Computed values

Formula	Symmetry	Case	Method	Remark	Result
WC-type tantalum nitride	-	S(N), on 1 of 18 sublattice sites	DFT (PBE)	-	density of states within about 0.4 eV of the Fermi level 0.082 states/eV per atom
NiTi martensite	-	Ag(Ni), 12.5% Ag-doped, under -1.5% (010) epitaxial strain	r2SCAN meta-GGA	-	density of states within about 0.4 eV of the Fermi level 0.830 states/eV per atom
Ga4As3P	P-43m	-	DFT (PBE)	-	transverse speed of sound in a polycrystal 2.989 km/s; elastic Debye temperature 346.6 K
Sc-Ta-Pt compound ScTaPt2	Amm2, orthorhombic	-	DFT (PBEsol)	-	energy of formation -0.9 eV per atom
Nb2AsP	Imm2	(010) surface, 5.1 Å film	optB88-vdW	doubtful: it includes the strain energy of another functional's geometry	surface energy 2.6 J/m²
2H-NbS2	P63/mmc	-	PBE+D3(BJ)	-	density of states within about 0.2 eV of the Fermi level 0.870 states/eV per atom
magnesium tin lead bromide (MgSnPbBr6)	P312, trigonal	-	DFT-LDA	-	theoretical band gap 1.6 eV
BiAsSe2Te	R3m, rhombohedral	-	HSE06@PBE	-	theoretical band gap 0.8 eV
Sn4Hf3GeN8	Pm, monoclinic	-	DFT-LDA	-	energy of formation -0.8 eV per atom
rock-salt YN	Fm-3m	(001) surface, 9.8 Å film	DFT (PBE)	-	surface energy 1.0 J/m²
PdGa5	I4/mcm	Zn substituting for Ga (2-fold site), 1 in 20	DFT (PBEsol)	-	density of states within about 0.4 eV of the Fermi level 0.261 states/eV per atom
SnGe2SiO8	C2	Ga substituting for Ge, 1 in 4	HSE06@PBE	-	theoretical widest gap near the Fermi level 2.841 eV; theoretical gap between filled and empty levels 1.424 eV; net spin moment of the cell 1 μB; largest spin moment on one atom 0.263 μB
GaAl4P4As	R3m, rhombohedral	-	DFT (PBEsol)	-	elastic constant C13 43.83 GPa; elastic constant C33 162.5 GPa; elastic constant C44 39.95 GPa; Poisson's ratio (Hill average) 0.269; Vickers hardness (empirical estimate) 6.879 GPa; longitudinal speed of sound in a polycrystal 6.931 km/s
lithium hexafluorohafnate	P-31m, trigonal	(10-10) slab, 17.2 Å slab	DFT (PBEsol)	-	mean distance to the nearest neighbour 1.976 Å; distance between the film's outermost nuclei 15.75 Å; shortest distance between two atoms 1.875 Å
titanium tantalum germanide (TiTaGe2)	Amm2, orthorhombic	(010) slab, 9.1 Å slab	DFT (PBE)	-	work function 3.8 eV
KNbO3	R-3	-	HSE06@PBE	-	theoretical band gap 6.0 eV